Calculated properties

According to PBEsol on HSE06 geometries, a vacancy of O next to a vacancy of Y in cubic Y2O3 (Ia-3) (charge -2, spin 1/2, on the Y site with 6 O at a mean 2.28 Å, about C1 symmetry, nucleus: Y with 5 O at 2.20 to 2.35 Å, with the most spin) (remark: hardly checked against measurements for such a metal; the orbital term is left out, and may be large; the isotropic part lacks core polarization) has an isotropic part of the ⁸⁹Y hyperfine tensor of -102 MHz and an anisotropic ⁸⁹Y hyperfine parameter b (A∥ = a + 2b) of -4.90 MHz.